A Ga dopant on a Si site (site 5 of 5) in W₃Si₅C₈ in Cm (1 in 10) was studied in MACE-MPA-0 (machine-learned potential) (remark: doubtful: it relaxed to a cell whose proportions differ from the given one's by over 8%), where its ΔE_sub equals 1.25 eV.

Within DFT (PBEsol), an Al dopant on a Co site in Ir₂CoPt in P4mm (1 in 8) is found to have a ΔE_sub of -1.70 eV.

A Nb dopant on a Sc site in ScCu₅Sn₂ in P4/mmm (1 in 4) was studied in r²SCAN+SOC, where its ΔE_sub equals 1.28 eV.

A Zn dopant on a Ge site in Mn₂Ge in P6₃/mmc (1 in 12) was studied in r²SCAN+rVV10, where its ΔE_sub equals 0.42 eV.

Pb substituting for Al (site 2 of 3) in In3Al3P5Sb in P3m1 (1 in 12) was studied in DFT (r2SCAN), where its ΔE_sub equals 1.70 eV.

A Pt dopant on a Rh site in HfRh₄Zn₂Al in P4/mmm (1 in 16) was studied in hybrid DFT (HSE06), where its ΔE_sub equals -0.12 eV.

A Hg dopant on a Zn site in Ag₂ZnI₄ (silver tetraiodozincate) in Pmn2₁ (1 in 4) was studied in DFT-LDA (remark: doubtful: it includes the strain energy of another functional's geometry), where its ΔE_sub equals 0.87 eV.

Within hybrid DFT (HSE06), an Au dopant on a Mg site in MgBeSi₂P₄ in I-4 (1 in 4) (remark: doubtful: it includes the strain energy of another functional's geometry) is found to have a ΔE_sub of 1.87 eV.

Within vdW-DF-C09, a Se dopant on a Ga site in InGaZnO₄ (IGZO) in R3m (1 in 4) (remark: doubtful: it includes the strain energy of another functional's geometry) is found to have a ΔE_sub of 5.78 eV.

A Ge dopant on a Ga site (next to 5 Ga) in CePdGa₆ in P4/mmm (1 in 24) was studied in BEEF-vdW (remark: doubtful: it includes the strain energy of another functional's geometry), where its ΔE_sub equals 0.11 eV.

Within SCAN, a Sc dopant on a Pt site in pyrite platinum pernitride (1 in 8) (remark: doubtful: it includes the strain energy of another functional's geometry) is found to have a ΔE_sub of -2.25 eV.

A Sb dopant on a Sn site in PbSnS₂ in R-3m (1 in 7) was studied in DFT (r2SCAN) (remark: doubtful), where its ΔE_sub equals 1.27 eV.

Within PBEsol+D3, a Se dopant on an O site (2-fold site) in Ba₃CaGe₂O₈ in P-3m1 (1 in 16) (remark: doubtful: it includes the strain energy of another functional's geometry) is found to have a ΔE_sub of 3.12 eV.

Within hybrid DFT (HSE06), an Ag dopant on a Si site (site 2 of 3) in SiO₂ (silica) in C2/m (1 in 12) (remark: doubtful: it includes the strain energy of another functional's geometry) is found to have a ΔE_sub of 13.58 eV.

Within MS-B86bl, a Ga dopant on a Si site in Sc₅SiS₄ in I4/m (1 in 4) (remark: doubtful: it includes the strain energy of another functional's geometry) is found to have a ΔE_sub of 0.42 eV.

Within DFT (r2SCAN), a Tl dopant on an Al site in Ca₃AuAl₃Ge₂ in P31m (1 in 9) is found to have a ΔE_sub of 0.66 eV.